Computed values

compound  symmetry  case  functional  remark  result
GaTe  -  2D slab, +1.5% uniaxial strain along the shortest lattice vector, other dimensions fixed  PBEsol  -  energy relative to the unstrained cell 1.309 meV/atom; uniaxial stress, positive in tension 0.886 N/m
perovskite KMgH₃  -  under biaxial strain of +1.5% in the (001) plane, other dimensions fixed  PBEsol  -  energy relative to the unstrained cell 1.056 meV/atom; mean in-plane stress, positive in tension 1.289 GPa
RbAuSe  Cmcm  (001) in-plane biaxial strain of +1.5%  LDA  -  energy relative to the unstrained cell 1.788 meV/atom; mean in-plane stress, positive in tension 0.639 GPa
Ba2TiSnO6  Amm2  +1% uniaxial strain along [001]  r2SCAN  -  energy relative to the unstrained cell 0.717 meV/atom; uniaxial stress, positive in tension 2.014 GPa
α-quartz GeO₂  -  uniaxial ε_[112̄0] = +1.5%, ε⊥ = 0  PBE  -  energy relative to the unstrained cell 0.509 meV/atom; uniaxial stress, positive in tension 0.882 GPa
Sn5Si3  Cm  +0.75% shear strain between [010] and [001]  PBEsol  -  energy relative to the unstrained cell 0.148 meV/atom; shear stress 0.225 GPa
HfZrO4  I-4m2  +3% shear strain between [110] and [001]  optB88-vdW  -  energy relative to the unstrained cell 0.868 meV/atom; shear stress 0.651 GPa
In₂GaAlN₄  I4̄  (001) in-plane biaxial strain of +3%  SevenNet-0+D3(BJ) (machine-learned potential)  -  energy relative to the unstrained cell 12.29 meV/atom; mean in-plane stress, positive in tension 4.875 GPa
In4P3As  R3m  +1.12% shear strain between [1-100] and [0001]  CHGNet 0.3.0 (machine-learned potential)  -  energy relative to the unstrained cell 0.074 meV/atom; shear stress 0.078 GPa
GeSi2C2Sn  Imm2  +0.5% uniaxial strain along [010]  MACE-MPA-0 (machine-learned potential)  -  energy relative to the unstrained cell 0.132 meV/atom; uniaxial stress, positive in tension 0.555 GPa
NiPb₃P₄  I4̄2m  under biaxial strain of +2% in the (100) plane, other dimensions fixed  MACE-MPA-0 (machine-learned potential)  -  energy relative to the unstrained cell 6.096 meV/atom; mean in-plane stress, positive in tension 1.746 GPa
Sr₂TiSnO₆  P4/mmm  uniaxial [100] strain of +0.5%  PBEsol  -  energy relative to the unstrained cell 0.204 meV/atom; uniaxial stress, positive in tension 1.251 GPa
VTa2NbO8  Cmm2  +2% biaxial strain in the (001) plane, other dimensions held  PBEsol  doubtful  energy relative to the unstrained cell 13.91 meV/atom
MoS₂  -  2D slab, -1.5% uniaxial strain along the shortest lattice vector  r2SCAN  -  energy relative to the unstrained cell 2.997 meV/atom; uniaxial stress, positive in tension -2.101 N/m
Ca₂H₂ClBr  P4mm  (001) in-plane biaxial strain of -2%  PET-MAD-S 1.6+D3(BJ) (machine-learned potential)  -  energy relative to the unstrained cell 3.093 meV/atom; mean in-plane stress, positive in tension -1.463 GPa
Ba₃NAs  Pm3̄m  uniaxial ε_[111] = +1%, ε⊥ = 0  PBEsol  -  energy relative to the unstrained cell 0.609 meV/atom; uniaxial stress, positive in tension 0.737 GPa
In₄GaPSb₄  Cm  (010) in-plane biaxial strain of +1%  PET-MAD-S 1.6+D3(BJ) (machine-learned potential)  -  energy relative to the unstrained cell 1.750 meV/atom; mean in-plane stress, positive in tension 0.904 GPa
SiO2  I-4  +0.75% biaxial strain in the (110) plane  PBE  -  energy relative to the unstrained cell 0.103 meV/atom; mean in-plane stress, positive in tension 0.451 GPa
In6N5P  P3m1  -0.8% biaxial strain in the (0001) plane  GFN1-xTB (tight binding)  -  energy relative to the unstrained cell 0.882 meV/atom; mean in-plane stress, positive in tension -0.905 GPa
Ca₂Au₂Pb  P4/mbm  uniaxial [110] strain of +1%  r2SCAN  doubtful  energy relative to the unstrained cell 0.550 meV/atom
BaPbTiSnO₆  P4₂/mmc  uniaxial [001] strain of -0.8%  CHGNet 0.3.0 (machine-learned potential)  -  energy relative to the unstrained cell 0.446 meV/atom; uniaxial stress, positive in tension -1.310 GPa
Ni₃Ga₄  C2/m  +3% shear deformation between [010] and [100]  PET-OMat-S (machine-learned potential)  -  energy relative to the unstrained cell 0.961 meV/atom; shear stress 0.677 GPa
ZrCoH₃  Cmcm  (001) in-plane biaxial strain of +1.5%  MACE-MPA-0 (machine-learned potential)  -  energy relative to the unstrained cell 3.037 meV/atom; mean in-plane stress, positive in tension 4.065 GPa
In4SbAs3  P-43m  +3% biaxial strain in the (001) plane  LAK  -  energy relative to the unstrained cell 10.02 meV/atom; mean in-plane stress, positive in tension 1.675 GPa
GeSiO₄  I4̄  under biaxial strain of +2.4% in the (110) plane, other dimensions fixed  PBEsol  -  energy relative to the unstrained cell 3.288 meV/atom; mean in-plane stress, positive in tension 1.765 GPa
GeBiSbTe₄  -  2D slab, εyy = +4%, other strain components zero, y in-plane and ⊥ shortest lattice vector  PET-MAD-S 1.6 (machine-learned potential)  -  energy relative to the unstrained cell 8.298 meV/atom; uniaxial stress, positive in tension 2.841 N/m
Ca₄P₂O  I4/mmm  +1.12% shear deformation between [001] and [110]  PBEsol  -  energy relative to the unstrained cell 0.343 meV/atom; shear stress 0.456 GPa
Ge9Si  R3m  +2.4% biaxial strain in the (0001) plane, other dimensions held  Tersoff (force field)  -  energy relative to the unstrained cell 15.19 meV/atom; mean in-plane stress, positive in tension 4.303 GPa
In₃AlSb₄  Pmm2  (100) in-plane biaxial strain of +1.5%  SevenNet-0 (machine-learned potential)  -  energy relative to the unstrained cell 2.711 meV/atom; mean in-plane stress, positive in tension 0.825 GPa
CdFe2O4  I41/amd  +1% biaxial strain in the (001) plane  MACE-MPA-0 (machine-learned potential)  doubtful  energy relative to the unstrained cell 1.184 meV/atom; mean in-plane stress, positive in tension 1.529 GPa
sylvanite (AuAgTe₄)  -  uniaxial ε_[010] = +1.5%, ε⊥ = 0  PET-OMAD-S+D3(BJ) (machine-learned potential)  doubtful: it relaxed to a cell whose proportions differ from the given one's by over 8%  energy relative to the unstrained cell 1.929 meV/atom; uniaxial stress, positive in tension 1.683 GPa
β-Ag₂Te  P2₁/c  under biaxial strain of +1.6% in the (010) plane, other dimensions fixed  PET-OMat-S (machine-learned potential)  -  energy relative to the unstrained cell 4.550 meV/atom; mean in-plane stress, positive in tension 1.839 GPa